First-principles data

With r2SCAN+D3(BJ), we obtain for AuInO [Cmme] a volume of 19.8 A^3/atom.

Calculations on Cu3PTe4 [I-42m] with MACE-MPA-0 (machine-learned potential) yield a volume of 26.3 A^3/atom.

Calculations on C5HfMo2Ta2 [C2/m] with GGA-PBE yield a calculated band gap of 0.00 eV.

Calculations on cubic perovskite CsCdF3 [Pm-3m] (+1% biaxial strain in the (001) plane) with r²SCAN yield an electron effective mass m* of 0.42 m0.

Calculations on WNBr [Cmmm] with CHGNet 0.3.0 (machine-learned potential) yield a volume of 17.5 A^3/atom.

With MACE-MPA-0+D3(BJ) (machine-learned potential), we obtain for Al2NP [R3m] ([0001]–[1-100] shear strain: +2.25%) a strain energy of 1.201 meV/atom and a shearing stress of 1.159 GPa.

Calculations on Ba2NbO6Y [Fm-3m] (uniaxial [111] strain of -1.5%) with GGA-PBEsol (remark: doubtful) yield a harmonic mean of the directional hole effective masses of 1.413 m0.

With GGA-PBEsol, we obtain for Ba2ClP [R-3m] (uniaxial [11-20] strain of -0.8%) a calculated band gap of 1.00 eV.